Compound & Symmetry & System & Method & E$_{surf}$ [J/m^2] \\
\hline
Cs$_2$V$_5$O$_{13}$ (cesium vanadium oxide) & I4mm & (110) surface plane, top layer O, then O, half a plane of Cs, V and 2 O & r²SCAN+U & 0.52 \\
(110) chalcopyrite magnesium germanium diarsenide surface & - & top layer As, then MgGe & r²SCAN & 0.67 \\
(101) intermetallic Sc$_5$Ir$_4$Ag surface & P4/mmm & top layer ScIr, then ScIr and ScAg & r²SCAN & 2.22 \\
NaEuAsS4 & Ama2 & (120) surface, ending in half a plane of S over half a plane of EuS2, half a plane of S and As & r²SCAN & 0.33 \\
La$_2$Zr$_2$O$_7$ (lanthanum zirconium oxide) & C2/m & (111) surface plane, top layer O, then O and La & r²SCAN & 0.94 \\
ErCuGe (erbium copper germanide) & P6$_3$mc & (10$\bar{1}$0) surface plane, top layer CuGe, then 2 Er & r²SCAN & 1.87 \\
(01$\bar{1}$2) intermetallic Ba$_2$Mg$_{17}$ surface & R$\bar{3}$m & top layer half a plane of Mg, then Ba & r²SCAN & 0.77 \\
LaSbO$_4$ (lanthanum orthoantimonate) & P2$_1$/c & (100) surface plane, top layer O, then La & r²SCAN & 1.05 \\
(100) alpha-protactinium metal surface & - & top layer Pa, then Pa & r²SCAN & 1.85 \\
Y5Ir2 & C2/c & (001) surface, ending in YIr over Y & r²SCAN & 1.26 \\
SrPdAs (strontium palladium arsenide) & P6$_3$/mmc & (10$\bar{1}$2) surface plane, top layer PdAs, then 2 Sr & r²SCAN & 0.81 \\
(401) intermetallic Mo$_3$Al$_8$ surface & C2/m & top layer Mo$_3$Al$_8$, then Mo$_3$Al$_8$ & r²SCAN & 2.23 \\